Computed values

- Cd<sub>2</sub>AlBiO<sub>6</sub> (space group R3, no. 146): r2SCAN (remark: doubtful) mean electronic relative permittivity 5.182, long-wavelength refractive index (mean over directions) 2.276
- antiperovskite Mg<sub>3</sub>NSb, P = 5 GPa: PBEsol (remark: doubtful) mean electronic relative permittivity 15.25, long-wavelength refractive index (mean over directions) 3.905
- KNa<sub>5</sub>H<sub>4</sub>F<sub>2</sub> (space group Cm, no. 8): PBEsol mean electronic relative permittivity 2.712, long-wavelength refractive index (mean over directions) 1.647
- BaZnO<sub>2</sub> (barium zinc oxide) (space group P3<sub>1</sub>21, no. 152): EV93 mean electronic relative permittivity 3.970, long-wavelength refractive index (mean over directions) 1.993, birefringence (extraordinary less ordinary index) 0.009
- Hf<sub>2</sub>Rh<sub>2</sub>AsP (space group P-4m2, no. 115): HLE16 (remark: doubtful) mean electronic relative permittivity 16.99, long-wavelength refractive index (mean over directions) 4.121
- SrCaBi<sub>2</sub>O<sub>6</sub> (space group R3, no. 146), -2.25% (10-10) biaxial strain, out-of-plane dimension fixed: HLE16 mean electronic relative permittivity 4.258, long-wavelength refractive index (mean over directions) 2.063
- NaK3Br4 (space group Cmmm): AM05 mean electronic relative permittivity 2.617, long-wavelength refractive index (mean over directions) 1.618
- InCl (indium monochloride) (space group Cmcm, no. 63): PBEsol (remark: doubtful) mean electronic relative permittivity 7.330, long-wavelength refractive index (mean over directions) 2.707
- scheelite-type strontium molybdate(VI) (space group I4<sub>1</sub>/a, no. 88): PBEsol mean electronic relative permittivity 3.746, long-wavelength refractive index (mean over directions) 1.935, birefringence (extraordinary less ordinary index) 0.008 [measured: refractive index = 1.94 (scheelite, single crystal)]
- SrGe<sub>4</sub>Se<sub>2</sub>S<sub>3</sub> (space group Immm, no. 71): PBEsol (remark: doubtful) mean electronic relative permittivity 24.83, long-wavelength refractive index (mean over directions) 4.983
- Be<sub>3</sub>HgS<sub>3</sub>Se (space group P3m1, no. 156): PBEsol (remark: doubtful) mean electronic relative permittivity 6.638, long-wavelength refractive index (mean over directions) 2.576
- CsCdBiCl6 (space group P312), on the lattice of TlCdBiCl6: PBEsol mean electronic relative permittivity 3.317, long-wavelength refractive index (mean over directions) 1.821, birefringence (extraordinary less ordinary index) -0.114, lowest optical phonon at the zone centre (negative if imaginary) -26.79 cm⁻¹
- Cd2Mg4S5O (space group Cm): r2SCAN mean electronic relative permittivity 4.326, long-wavelength refractive index (mean over directions) 2.080
- Li<sub>2</sub>MgGeSe<sub>4</sub> (space group I-4, no. 82): PBEsol mean electronic relative permittivity 5.459, long-wavelength refractive index (mean over directions) 2.336, birefringence (extraordinary less ordinary index) 0.093
- YGaN<sub>2</sub> (space group P2/m, no. 10), cell parameters taken from ScGaN<sub>2</sub>: r2SCAN+D3(BJ)-ATM mean electronic relative permittivity 7.948, long-wavelength refractive index (mean over directions) 2.819
- Na<sub>3</sub>Ag<sub>2</sub>AuCl<sub>6</sub> (space group C2/m, no. 12): PBEsol mean electronic relative permittivity 2.924, long-wavelength refractive index (mean over directions) 1.710
- SrGa4S7 (space group C2/c): r2SCAN+D4 mean electronic relative permittivity 4.880, long-wavelength refractive index (mean over directions) 2.209
- ZnGaAlSO<sub>3</sub> (space group P1, no. 1): PBEsol mean electronic relative permittivity 4.107, long-wavelength refractive index (mean over directions) 2.027
- BaCa<sub>2</sub>SeO<sub>6</sub> (space group R-3, no. 148), under biaxial strain of -1% in the (0001) plane: HLE16 mean electronic relative permittivity 3.329, long-wavelength refractive index (mean over directions) 1.825, birefringence (extraordinary less ordinary index) 0.003
- Mg<sub>5</sub>ZnTe<sub>3</sub>Se<sub>3</sub> (space group R3, no. 146): r2SCAN mean electronic relative permittivity 4.995, long-wavelength refractive index (mean over directions) 2.235, birefringence (extraordinary less ordinary index) 0.010
- SrCaMgAsSb (space group Cmc21): PBEsol (remark: doubtful) mean electronic relative permittivity 9.844, mean lattice thermal conductivity at 300 K 2.348 W/(m K), mean lattice thermal conductivity at 300 K with a single isotope of each element 2.365 W/(m K), long-wavelength refractive index (mean over directions) 3.138
- BaCa<sub>2</sub>Br<sub>6</sub> (space group P-31m, no. 162): r2SCAN mean electronic relative permittivity 2.887, long-wavelength refractive index (mean over directions) 1.699, birefringence (extraordinary less ordinary index) -0.018
- InAl2As2P (space group Cm): PBEsol (remark: doubtful) mean electronic relative permittivity 10.29, long-wavelength refractive index (mean over directions) 3.207
- Na<sub>4</sub>Br<sub>3</sub>I (space group I-42m, no. 121): PBEsol mean electronic relative permittivity 2.451, long-wavelength refractive index (mean over directions) 1.565, birefringence (extraordinary less ordinary index) 0.000